{"compound": "Y5Fe2Bi", "space_group": "I4/mcm, tetragonal", "method": "r²SCAN", "mean Bader basin volume (Y) [Å³]": 20.6, "mean Bader basin volume (Fe) [Å³]": 30.8, "mean Bader basin volume (Bi) [Å³]": 47.3}
{"compound": "ScTiAl", "space_group": "P63/mmc", "method": "r²SCAN", "mean Bader basin volume (Sc) [Å³]": 12.7, "mean Bader basin volume (Ti) [Å³]": 16.7, "mean Bader basin volume (Al) [Å³]": 27.4}
{"compound": "NpPuS3", "space_group": "Pnma, orthorhombic", "method": "r²SCAN", "mean Bader basin volume (Np) [Å³]": 20.3, "mean Bader basin volume (Pu) [Å³]": 20.0, "mean Bader basin volume (S) [Å³]": 24.9}
{"compound": "PbYbBr4", "space_group": "P2/m, monoclinic", "method": "r²SCAN+rVV10", "mean Bader basin volume (Pb) [Å³]": 25.5, "mean Bader basin volume (Yb) [Å³]": 17.0, "mean Bader basin volume (Br) [Å³]": 39.0}
{"compound": "Rb2NaScI6", "space_group": "Fm-3m, cubic", "method": "r²SCAN+rVV10", "mean Bader basin volume (Rb) [Å³]": 34.3, "mean Bader basin volume (Na) [Å³]": 9.2, "mean Bader basin volume (Sc) [Å³]": 11.2, "mean Bader basin volume (I) [Å³]": 53.8}
{"compound": "CaAg10In2", "space_group": "Fmmm, orthorhombic", "method": "r²SCAN", "mean Bader basin volume (Ca) [Å³]": 15.4, "mean Bader basin volume (Ag) [Å³]": 20.2, "mean Bader basin volume (In) [Å³]": 19.8}
{"compound": "Gd3Mg2Sb3O14", "space_group": "R-3m", "method": "r²SCAN", "mean Bader basin volume (Gd) [Å³]": 14.3, "mean Bader basin volume (Mg) [Å³]": 5.1, "mean Bader basin volume (Sb) [Å³]": 8.8, "mean Bader basin volume (O) [Å³]": 13.7}
{"compound": "ZrMnSb2", "space_group": "P-3m1, trigonal", "method": "r²SCAN", "mean Bader basin volume (Zr) [Å³]": 16.3, "mean Bader basin volume (Mn) [Å³]": 13.7, "mean Bader basin volume (Sb) [Å³]": 32.1}
{"compound": "C11H14N2OS", "space_group": "P-1, triclinic", "method": "r²SCAN+rVV10", "mean Bader basin volume (C) [Å³]": 9.5, "mean Bader basin volume (H) [Å³]": 6.2, "mean Bader basin volume (O) [Å³]": 16.5, "mean Bader basin volume (N) [Å³]": 13.4, "mean Bader basin volume (S) [Å³]": 30.2}
{"compound": "MgPd3", "space_group": "P63/mmc, hexagonal", "method": "r²SCAN", "mean Bader basin volume (Mg) [Å³]": 5.4, "mean Bader basin volume (Pd) [Å³]": 18.6}
{"compound": "Sc2HfPt3", "space_group": "Immm, orthorhombic", "method": "r²SCAN", "mean Bader basin volume (Sc) [Å³]": 10.8, "mean Bader basin volume (Hf) [Å³]": 12.1, "mean Bader basin volume (Pt) [Å³]": 25.9}
{"compound": "NaSbP2S6", "space_group": "P21, monoclinic", "method": "r²SCAN", "mean Bader basin volume (Na) [Å³]": 10.6, "mean Bader basin volume (Sb) [Å³]": 22.2, "mean Bader basin volume (P) [Å³]": 10.8, "mean Bader basin volume (S) [Å³]": 30.5}
{"compound": "Ca8Bi5I", "space_group": "I-4, tetragonal", "method": "r²SCAN+rVV10", "mean Bader basin volume (Ca) [Å³]": 16.0, "mean Bader basin volume (Bi) [Å³]": 54.1, "mean Bader basin volume (I) [Å³]": 48.0}
{"compound": "ScMg2Co", "space_group": "P4mm, tetragonal", "method": "r²SCAN", "mean Bader basin volume (Sc) [Å³]": 13.2, "mean Bader basin volume (Mg) [Å³]": 16.6, "mean Bader basin volume (Co) [Å³]": 30.0}
{"compound": "Pt3V2Se8", "space_group": "Pbam, orthorhombic", "method": "r²SCAN", "mean Bader basin volume (Pt) [Å³]": 19.9, "mean Bader basin volume (V) [Å³]": 9.5, "mean Bader basin volume (Se) [Å³]": 25.9}
{"compound": "KReF5", "space_group": "C2/c, monoclinic", "method": "r²SCAN", "mean Bader basin volume (K) [Å³]": 20.0, "mean Bader basin volume (Re) [Å³]": 11.9, "mean Bader basin volume (F) [Å³]": 16.6}
{"compound": "ordered Na0.5Li0.5SnBr3", "space_group": "R3, rhombohedral", "method": "r²SCAN+rVV10", "mean Bader basin volume (Na) [Å³]": 9.1, "mean Bader basin volume (Li) [Å³]": 4.0, "mean Bader basin volume (Sn) [Å³]": 25.6, "mean Bader basin volume (Br) [Å³]": 39.6}
{"compound": "Mg2ZrZn9", "space_group": "R-3m, rhombohedral", "method": "r²SCAN", "mean Bader basin volume (Mg) [Å³]": 6.5, "mean Bader basin volume (Zr) [Å³]": 17.2, "mean Bader basin volume (Zn) [Å³]": 17.5}
{"compound": "MgIn2Sn", "space_group": "P4/mmm, tetragonal", "method": "r²SCAN", "mean Bader basin volume (Mg) [Å³]": 8.4, "mean Bader basin volume (In) [Å³]": 28.0, "mean Bader basin volume (Sn) [Å³]": 34.5}
{"compound": "Zr2Ru5InB2", "space_group": "P4/mbm, tetragonal", "method": "r²SCAN", "mean Bader basin volume (Zr) [Å³]": 12.7, "mean Bader basin volume (Ru) [Å³]": 16.7, "mean Bader basin volume (In) [Å³]": 15.3, "mean Bader basin volume (B) [Å³]": 7.8}
{"compound": "Hf2Co3Ni4", "space_group": "Fmmm", "method": "r²SCAN", "mean Bader basin volume (Hf) [Å³]": 12.7, "mean Bader basin volume (Co) [Å³]": 12.0, "mean Bader basin volume (Ni) [Å³]": 13.0}
{"compound": "CeCuGeH", "space_group": "P-3m1, trigonal", "method": "r²SCAN", "mean Bader basin volume (Ce) [Å³]": 20.0, "mean Bader basin volume (Cu) [Å³]": 15.2, "mean Bader basin volume (Ge) [Å³]": 22.1, "mean Bader basin volume (H) [Å³]": 5.8}
{"compound": "UAsTe", "space_group": "P4/nmm", "method": "r²SCAN+rVV10", "mean Bader basin volume (U) [Å³]": 21.2, "mean Bader basin volume (As) [Å³]": 23.3, "mean Bader basin volume (Te) [Å³]": 32.9}
{"compound": "Cu2SbSe3", "space_group": "C2/m, monoclinic", "method": "r²SCAN+rVV10", "mean Bader basin volume (Cu) [Å³]": 13.6, "mean Bader basin volume (Sb) [Å³]": 22.4, "mean Bader basin volume (Se) [Å³]": 29.3}
{"compound": "ordered NiAs0.5P0.5", "space_group": "P21/c, monoclinic", "method": "r²SCAN", "mean Bader basin volume (Ni) [Å³]": 10.8, "mean Bader basin volume (As) [Å³]": 16.8, "mean Bader basin volume (P) [Å³]": 15.1}
{"compound": "Au6Zn2Ga", "space_group": "C2/m", "method": "r²SCAN", "mean Bader basin volume (Au) [Å³]": 19.2, "mean Bader basin volume (Zn) [Å³]": 11.6, "mean Bader basin volume (Ga) [Å³]": 12.3}
{"compound": "C2H10Cl4N2Zn", "space_group": "P212121, orthorhombic", "method": "r²SCAN+rVV10", "mean Bader basin volume (N) [Å³]": 12.3, "mean Bader basin volume (H) [Å³]": 4.2, "mean Bader basin volume (Zn) [Å³]": 12.4, "mean Bader basin volume (C) [Å³]": 7.9, "mean Bader basin volume (Cl) [Å³]": 33.2}
{"compound": "Sc2MnPtC", "space_group": "P4/mmm, tetragonal", "method": "r²SCAN", "mean Bader basin volume (Sc) [Å³]": 10.1, "mean Bader basin volume (Mn) [Å³]": 13.1, "mean Bader basin volume (Pt) [Å³]": 30.4, "mean Bader basin volume (C) [Å³]": 13.4}
{"compound": "ScAu", "space_group": "Pm-3m", "method": "r²SCAN", "mean Bader basin volume (Sc) [Å³]": 11.0, "mean Bader basin volume (Au) [Å³]": 27.8}
{"compound": "V2IrC", "space_group": "R-3m", "method": "r²SCAN", "mean Bader basin volume (V) [Å³]": 8.4, "mean Bader basin volume (Ir) [Å³]": 19.0, "mean Bader basin volume (C) [Å³]": 9.9}
{"compound": "C13H8BrI2NO", "space_group": "P-1, triclinic", "method": "r²SCAN+rVV10", "mean Bader basin volume (C) [Å³]": 10.0, "mean Bader basin volume (H) [Å³]": 6.1, "mean Bader basin volume (O) [Å³]": 17.3, "mean Bader basin volume (N) [Å³]": 14.2, "mean Bader basin volume (I) [Å³]": 46.1, "mean Bader basin volume (Br) [Å³]": 37.4}
{"compound": "Sc4ZrIn3", "space_group": "I4/mmm, tetragonal", "method": "r²SCAN", "mean Bader basin volume (Sc) [Å³]": 13.9, "mean Bader basin volume (Zr) [Å³]": 28.3, "mean Bader basin volume (In) [Å³]": 32.0}